DFT results

| Crystal | Case | Method | Remark | Result |
|---|---|---|---|---|
| clean (0001)-oriented α-Al2O3 surface | C atom (bonded to 3 H and Si; C-Si 1.85 Å; one of 2 alike) of intact adsorbed SiMe3(OMe), adsorption density 0.73 nm⁻² | HSE06 ΔSCF on r2SCAN+rVV10 geometries | not checked against measurements; at best metastable, as a reacted form is lower | core-level C 1s binding-energy shift (relative to C bonded to 3 H and Si in gaseous SiMe3(OMe)) -0.26 eV |
| adlayer of PF3 on the Si termination of Mo3Si(110) | surface cell area 1.35 nm² | rev-vdW-DF2 | - | work function (5.2 per nm²) 5.40 eV; mean Bader charge per adsorbate (5.2 per nm²) -0.16 e; work function (5.9 per nm²) 5.40 eV; mean Bader charge per adsorbate (5.9 per nm²) -0.15 e |
| reaction Ru(dmpd)2* + O* → Ru(CH3C(CH)CHC(CH2)CH3)(dmpd)* + OH* on Ru(10-15) | dmpd: 2,4-dimethylpentadienyl | optB88-vdW//rev-vdW-DF2 | this method puts whole depositions too far uphill | reaction energy (each species adsorbed separately) -1.17 eV |
| Si0.5Ge0.5(100), with OH on each dimer's Si and H on its Ge, on alternate sides of the row, after replacing 1.6 OH per nm² by Cl | 1.23 nm² surface cell | rev-vdW-DF2//r2SCAN+rVV10 | one random arrangement of the alloy; r2SCAN+rVV10 missed its lab check on level shifts | shift of the vacuum level from the unmodified surface (against the potential deep in the slab) 0.39 eV |